Compound	Space group	System	Method	Remark	Result
BaMnSbF(101) slab	P4/nmm, No. 129	Sb-terminated, with MnF beneath, from the bulk band edges	HSE06	-	VBM depth below vacuum 4.7 eV
TiMn₂ Laves phase(101̄1) slab	-	terminated by half a layer of Mn, with TiMn beneath	r2SCAN	-	local magnetic moment of the topmost Mn atoms 3.96 μB; local magnetic moment of the topmost Ti atoms 1.19 μB
corundum (alumina)	-	Ge–Zn defect pair (Ge_Al–Zn_Al)	HSE06	-	magnetic moment (q = +2) 2 μB; magnetic moment (q = +1) 1 μB; magnetic moment (q = 0) 0 μB; magnetic moment (q = -2) 0 μB
ZnGa2S4	P-42m	Si on Ga's site	DD-RSH-CAM	further charges may be stable	(+/-) defect level above the top of the valence band 3.63 eV; (+/-) defect level below the bottom of the conduction band 0.12 eV
VRh₂Zn intermetallic	Pmmm, No. 47	(010) slab, terminated by 2 Rh, with Zn beneath and, on the other side, Zn-terminated, with V beneath	r2SCAN	-	surface energy averaged over both terminations 2.45 J m-2; mean tensile surface stress τ (in-plane average) -0.2 N/m
barium arsenide (BaAs₂)	Pc, No. 7	(001) slab, BaAs-terminated, with As beneath, from the bulk band edges	HSE06	-	VBM depth below vacuum 4.2 eV
YNiSn intermetallic	Pnma, No. 62	-	r2SCAN	-	shortest Ni–Sn distance 2.58 angstrom; shortest Y–Ni distance 3.02 angstrom
rock-salt magnesium oxide	-	interstitial Ni atom (Niᵢ), in the growth limit that most favours this defect	r2SCAN with HSE06 band edges	further charges may be stable	E_form at the VBM (q = +2) 2.00 eV; E_form at the VBM (q = +1) 4.06 eV; E_form at the VBM (q = 0) 8.10 eV
Ga7AlSb8	F-43m	O on Sb's site, site 16e at 0.37 0.37 0.37	r2SCAN+rVV10 with HSE06 band edges	further charges may be stable	(+/-) defect level above the top of the valence band 0.23 eV; (+/-) defect level below the bottom of the conduction band 0.69 eV
LaAlO3	Imma	(001) surface, ending in half a plane of O over O, from the bulk band edges	r2SCAN	-	electron affinity 2.6 eV
ZB indium phosphide	-	antisite P on the In sublattice (P_In)	r2SCAN+rVV10 with HSE06 band edges	-	(2+/+) defect level above the top of the valence band 0.78 eV; (2+/+) defect level below the bottom of the conduction band 0.64 eV; (+/0) defect level above the top of the valence band 1.04 eV; donor ionization energy (+/0) 0.38 eV
La2PS	P4/mmm	(100) surface, ending in half a plane of LaP over LaS	r2SCAN+rVV10	-	isotropic part of the surface stress tensor (positive for tension) 0.7 N/m
hafnium gallium nitride (Hf₃GaN)	Cmcm, No. 63	(130) slab, Ga-terminated, with Hf beneath	r2SCAN	-	electron work function 4.0 eV
C₁₆H₁₄N₄O₆	P2₁/c, No. 14	-	r2SCAN+rVV10	-	E above hull 229 meV/atom; cohesion energy 5.12 eV atom⁻¹; mass per unit volume 1.64 g cm⁻³
bismuth niobium oxide (BiNb₃O₉)	P2₁/m, No. 11	-	r2SCAN	-	E_f -2.6 eV atom⁻¹
low quartz (silica)	-	N–Cu defect pair (N_O–Cuᵢ)	HSE06	-	metastable acceptor ionization energy (0/-) 7.44 eV; metastable (0/-) defect level below the bottom of the conduction band 0.34 eV